Calculations on the etch step (*O)2Si(OH)2 + HF(g) → (*O)2SiF(OH) + H2O(g) (HF replacing OH) on amorphous SiO2 (4.1 OH/nm²) (at a site where one Si atom starts bonded to O at 1.60, O at 1.63, O at 1.64, O at 1.64 Å, 1.45 nm² cell) with r²SCAN+rVV10 (remark: this method missed its lab check on barriers; one patch of a glass that a learned potential made; one site of one small amorphous model; the surface is metastable, as it has a lower form) yield a forward activation barrier starting from the adsorbed reactant of 0.83 eV, an energy of the transition state relative to the isolated reactants of 0.21 eV and a reverse activation energy from the adsorbed products of 0.65 eV.
Calculations on the reaction PCl3 → PCl2* + Cl* (opening one of the surface's Si-Ge bonds) on 2×1 reconstruction of the Si0.5Ge0.5 (100) surface terminated with one hydrogen per dimerized atom (1.22 nm² cell) with rev-vdW-DF2//r²SCAN+rVV10 (remark: r2SCAN+rVV10 missed its lab check on barriers; a lower path may exist; one random arrangement of the alloy) yield an E_TS − E_IS, with the adsorbed state as initial state (IS) of 1.30 eV and an apparent barrier (transition state vs. separated reactants) of 0.97 eV.
With HSE06-D3(BJ)//r²SCAN+rVV10 with a ωB97M-V cluster correction, we obtain for the etch step (*Si)2SiCl2 + Cl(g) → (*Si)SiCl3 + *Si• (Cl• breaking the Si-Si back bond; once the site has reacted with 1 Cl2) on Si(100)-(2×1), with one Cl on each dimer atom (1.18 nm² cell) (remark: r2SCAN+rVV10 missed its lab check on barriers; includes the strain of a crowded layer; semilocal DFT tends to lower or remove radicals' barriers; the path was followed in a higher electronic state; the saddle may be that of another motion) a forward activation barrier starting from the adsorbed reactant of 0.01 eV and a reverse reaction barrier of 2.46 eV.
With r²SCAN+rVV10, we obtain for the reaction C3H7Cl2Si* + H2O → C3H8Cl2OSi + H* at a full inhibitor layer of trichloro(propyl)silane (bound by Si(nPr)Cl3 + H* → SiC3H7Cl2* + HCl; 2.6 per nm²) on a-Si3N4 slab terminated by NH2 (4.3 nm⁻²) and NH (4.3 nm⁻²) (1.16 nm² cell) (remark: this method missed its lab check on layers' densities and losses; a higher saddle may lie on the way; its edge-sharing tetrahedra may be unusually reactive; one patch of a glass that a learned potential made; the slab has a lower form) an E_TS − E_IS, with the adsorbed state as initial state (IS) of 1.14 eV and an apparent barrier (transition state vs. separated reactants) of 0.76 eV.